First-principles data

According to PET-OMat-S (machine-learned potential), cubic Nb4V4Ru4Al3Ga (P-43m, no. 215) has a formation energy of -0.3 eV per atom. At the DFT-r2SCAN level, tetragonal Ba2ScAgO4 (P4/mmm, no. 123) shows a formation energy of -2.8 eV per atom. According to PET-OMat-S (machine-learned potential), Cd4Mg3S2Se5 (R3m) has a formation energy of -0.8 eV per atom. At the DFT-PBEsol level, orthorhombic TaCo2 (Cmcm, no. 63) shows a formation energy of -0.2 eV per atom. According to PBEsol+D3(BJ), orthorhombic PbHg3SeTe3 (Pmm2, no. 25) (remark: doubtful: it includes the strain energy of another functional's geometry) has a formation energy of 0.0 eV per atom. At the PET-OMAD-S (machine-learned potential) level, trigonal Ga5AlP4Sb2 (P3m1, no. 156) shows a formation energy of -0.3 eV per atom. According to DFT-r2SCAN, A15 Ta3Sb has a formation energy of -0.2 eV per atom. At the DFT-r2SCAN level, CoCuO4 (I41md) shows a formation energy of -0.7 eV per atom. At the GAM level, C6H4ClNO (P21) (remark: doubtful: it includes the strain energy of another functional's geometry) shows a formation energy of -0.1 eV per atom. According to DFT-PBEsol, tetragonal YCo2P2 (P4/nmm, no. 129) has a formation energy of -1.1 eV per atom. According to DFT-r2SCAN, cubic Zr7AlN2 (Fm-3m, no. 225) has a formation energy of -0.9 eV per atom. At the DFT (LDA) level, cubic MgTiNi4 (F-43m, no. 216) shows a formation energy of -0.4 eV per atom.